Computed values

Formula & Space group & Case & Method & Remark & Result \\
\hline
monoclinic ZrNbSe₃Te & Pm, #6 & - & r2SCAN+rVV10 & - & volume 24.8 Å3/atom \\
hexagonal PtPd₁₅ & P-6m2, #187 & - & HSE06 hybrid DFT & - & N(E) within ~0.4 eV of E_F 1.394 states/eV per atom \\
C14H14Cl2N2O4Pt & C2/c & at 4.5 GPa & HSE06+D3 & - & distance from nitrogen to the furthest atom in its first coordination sphere 1.338 Å; volume change -17.32 % \\
monoclinic Ag₇Al₃ & C2/m, #12 & - & MS1 & - & calculated band gap E_g 0.00 eV \\
MgCdHg2Se4 & R3m & R3m order with 30% unlike pairs & N12 & doubtful: it includes the strain energy of another functional's geometry & ΔH_f -0.47 eV/atom \\
Mg3Y3AuSi2 & P-62m & - & PET-MAD-S 1.6 (machine-learned potential) & - & lowest zone-centre optic mode frequency (negative when imaginary) 94.96 1/cm \\
VNi & R-3m & - & HSE06 hybrid DFT & doubtful: it includes the strain energy of another functional's geometry & ΔH_f 0.12 eV/atom \\
orthorhombic PbPdPt₂O₆ & Cmmm, #65 & - & DFT-LDA & - & ΔH_f -0.99 eV/atom \\
C7Cl9N & Fdd2 & - & HSE06+D3(BJ) & - & calculated band gap E_g 4.57 eV \\
rhombohedral zirconium diselenide & R-3m, #166 & - & SCAN+rVV10 & - & volume 26.5 Å3/atom \\
trigonal Cs₂LiRhF₆ & P-3m1, #164 & - & PBE0-1/3 & - & calculated band gap E_g 6.77 eV \\
Ca3In2O6 & I4/mmm & - & DFT (PBEsol) & - & refractive index at a wavelength of 193 nm 2.204; 193 nm extinction coefficient 1.340; long-wavelength refractive index n_∞ averaged over polarisation directions 2.081 \\